Computed values

We ran PBEsol+SOC on the (110) facet of cubic AlNiPdRh (F-43m, no. 216) (film 6.3 angstroms in thickness) and found that its surface energy is 1.97 J/m². When the (100) facet of monoclinic Al2S3 (C2/m, no. 12) (film 22.3 angstroms in thickness) is calculated with HSE12, the calculated band gap is 2.98 eV. As measured, bulk Al2S3 (α, P61) has a band gap of 4.1 eV (300 K). We ran r2SCAN+SOC on a neutral gallium-site vacancy in tetragonal Cu3Ga4La (P4/mmm, no. 123) (32-atom supercell, referenced to the pure elements) (remark: doubtful: it includes the strain energy of another functional's geometry) and found that its formation energy is 1.63 eV. We ran GGA-PBEsol on the (11-20) facet of rhombohedral O3OsTl (R-3, no. 148) (film 10.7 angstroms in thickness) and found that its electron affinity is 4.18 eV. We ran HSE on the (010) facet of monoclinic Mg2S3TeZn2 (Cm, no. 8) (film 8.0 angstroms in thickness) and found that its surface energy is 0.35 J/m². When triclinic Cl2PtTe (P-1, no. 2) is calculated with vdW-DF2, the volume is 27.6 Å³ per atom. When Mo substituting for Ti (site 1 of 2) in HfTi2VN4 (P4mm) (1 in 8) is calculated with r²SCAN, the lattice constant a is 3.043 Å, the lattice constant c is 8.629 Å, the mean distance from the doped site to its 6 nearest neighbours is 2.180 Å and the change in volume per atom is 0.425 %. When a neutral aluminum-site vacancy in hexagonal Al2Pt4ScY (P-6m2, no. 187) (32-atom supercell, referenced to the pure elements) is calculated with PET-MAD-S 1.6 (machine-learned potential), the formation energy is 2.96 eV. When Ti5Fe4Ga (P4/mmm) is calculated with HSE, the calculated band gap is 0.00 eV. We ran r²SCAN on trigonal CaI6KSb (P312, no. 149) (remark: doubtful) and found that its hole mass (harmonic mean over directions) is 6.155 m_e. When indium at the bismuth position in tetragonal zircon BiO4V (site fraction 1/8) is calculated with r²SCAN, the substitution energy is -0.36 eV. When orthorhombic Ge6Nb2Ti (C222, no. 21) is calculated with N12, the density of states within about 0.4 eV of the Fermi level is 0.346 states/eV per atom.